First-principles data

tetragonal Y2NiZn (P4/mmm) by LDA (remark: doubtful: it includes the strain energy of another functional's geometry) -> formation enthalpy -0.4 eV atom⁻¹
La2Au2Ga (P4/mbm) by LDA (remark: doubtful: it includes the strain energy of another functional's geometry) -> formation enthalpy -0.7 eV atom⁻¹
Mg2Zn4S5Te (Cm) by LDA (remark: doubtful: it includes the strain energy of another functional's geometry) -> formation enthalpy -0.9 eV atom⁻¹
orthorhombic Ti3AlP (Cmcm) by r²SCAN -> formation enthalpy -0.7 eV atom⁻¹
monoclinic YAu3Ga2 (C2/m) by LDA (remark: doubtful: it includes the strain energy of another functional's geometry) -> formation enthalpy -0.6 eV atom⁻¹
orthorhombic AuInTe2 (Pccm) by PBEsol+D4 (remark: doubtful: it relaxed to a cell whose proportions differ from the given one's by over 8%) -> formation enthalpy -0.1 eV atom⁻¹
trigonal ordered Si0.5Ge0.125Sn0.375 (P3m1) by PET-OMAD-S (machine-learned potential) -> formation enthalpy 0.1 eV atom⁻¹
PdAuIn2 (P-3m1) by PBEsol -> formation enthalpy -0.4 eV atom⁻¹
Ge2Si2C (Cm) by LDA (remark: doubtful: it includes the strain energy of another functional's geometry) -> formation enthalpy 0.3 eV atom⁻¹
orthorhombic FeNi5Pt8In2 (Fmmm) by PBEsol -> formation enthalpy -0.2 eV atom⁻¹
tetragonal Ta3As (I-4) by r²SCAN -> formation enthalpy -0.4 eV atom⁻¹
monoclinic ordered AtBr2.5Cl0.5 (Cm) by SCAN+rVV10 -> formation enthalpy -0.5 eV atom⁻¹
orthorhombic Hf3Ti9Ga4N2 (Fmmm) by PET-OMAD-S (machine-learned potential) -> formation enthalpy -0.7 eV atom⁻¹
hexagonal HfZrAsP (P-6m2) by HSE06 (remark: doubtful: it includes the strain energy of another functional's geometry) -> formation enthalpy -1.4 eV atom⁻¹
cubic MgNi2Al (Fm-3m) by r²SCAN -> formation enthalpy -0.4 eV atom⁻¹
orthorhombic La6Ru6Zn2Cd (Immm) by BEEF-vdW (remark: doubtful: it includes the strain energy of another functional's geometry) -> formation enthalpy -0.3 eV atom⁻¹
Ti12CuNi3 (I4/mmm) by PET-OMat-S (machine-learned potential) -> formation enthalpy -0.2 eV atom⁻¹
tetragonal RhAuIn4 (P4/mmm) by PBEsol -> formation enthalpy -0.3 eV atom⁻¹
tetragonal ordered CsCl0.75Br0.25 (I4/mmm) by PBEsol -> formation enthalpy -2.0 eV atom⁻¹
MgCu2SiS2Se2 (Fmm2) by PBEsol -> formation enthalpy -0.6 eV atom⁻¹
triclinic BaSr3In2Ga2O10 (P1) by r²SCAN (remark: doubtful: it includes the strain energy of another functional's geometry) -> formation enthalpy -2.5 eV atom⁻¹
orthorhombic Sc3Zr (Pmmn) by r2SCAN+rVV10 (remark: doubtful: it includes the strain energy of another functional's geometry) -> formation enthalpy 0.0 eV atom⁻¹
monoclinic indium(III) chloride (InCl3) (C2/m) by vdW-DF-C09 -> formation enthalpy -1.4 eV atom⁻¹; vs experiment: formation enthalpy -128.4 kcal/mol, or -1.392 eV/atom (298 K)
triclinic Cu4Hg2SiGeS4Se4 (P1) by PBEsol+D3(BJ) (remark: doubtful: it includes the strain energy of another functional's geometry) -> formation enthalpy -0.3 eV atom⁻¹
rhombohedral ordered Sc0.4In0.6N (R3m) by LDA (remark: doubtful: it includes the strain energy of another functional's geometry) -> formation enthalpy -0.9 eV atom⁻¹
orthorhombic Al3Sb2As (Cmcm) by rSCAN -> formation enthalpy -0.1 eV atom⁻¹
monoclinic Mo2ReS4Se2 (Cm), two-dimensional (2D) nanosheet, 1L nanosheet by MS0 (remark: doubtful: it includes the strain energy of another functional's geometry) -> formation enthalpy -0.5 eV atom⁻¹
rhombohedral YScPd4Sn2 (R-3m) by PET-OMAD-S (machine-learned potential) -> formation enthalpy -0.9 eV atom⁻¹
Mn2Ti3O8 (C2/m) by PBEsol (remark: not the ground state) -> formation enthalpy -2.6 eV atom⁻¹
orthorhombic Cd3Hg2SeTe4 (Imm2) by HSE06 -> formation enthalpy -0.5 eV atom⁻¹
FeAl3Si2 (Pbcn) by PET-OMat-S (machine-learned potential) -> formation enthalpy -0.3 eV atom⁻¹
Li3AgO4 (Pmmm) by SevenNet-l3i5 (machine-learned potential) -> formation enthalpy -0.9 eV atom⁻¹